Ga$_2$Pt$_4$VZr [#164], 2:2 superlattice by DFT (PBEsol) → bulk modulus B 205 GPa
AgAl [#187], 1:1 superlattice by EAM (force field) (remark: doubtful: it relaxed to a cell whose proportions differ from the given one's by over 8%) → bulk modulus B 108 GPa
GaNiAuPt [#129], 1:1 superlattice by DFT (PBEsol) → bulk modulus B 196 GPa
V$_2$LuLaO$_8$ [#119], 1:1 superlattice by PET-MAD-S 1.6 (machine-learned potential) → bulk modulus B 117 GPa
Y2SnGe [Amm2], 1 + 1 superlattice by DFT (PBEsol) → bulk modulus B 79 GPa
Bi$_2$In$_4$NiCuPd$_2$ [#156], 1:1 superlattice by MACE-MPA-0 (machine-learned potential) → bulk modulus B 69 GPa
NiSiGe [#129], 1:1 superlattice by r2SCAN meta-GGA → bulk modulus B 140 GPa
Sr$_3$Pb$_3$N$_2$Bi$_2$ [#187], 1:1 superlattice by PET-OMAD-S (machine-learned potential) → bulk modulus B 37 GPa
Cu$_2$KRbC$_4$ [#115], 1:1 superlattice by DFT (PBEsol) (remark: doubtful: it relaxed to a cell whose proportions differ from the given one's by over 8%) → bulk modulus B 37 GPa
ZrCrV4C2 [C2/m], superlattice with 2/2 periodicity by SevenNet-0 (machine-learned potential) → bulk modulus B 202 GPa
CuZr$_2$P$_2$ [#194] by DFT (PBEsol) → bulk modulus B 156 GPa
Sr4BiSbBr2 [P2/m], 1 + 1 superlattice by PET-OMat-S (machine-learned potential) → bulk modulus B 21 GPa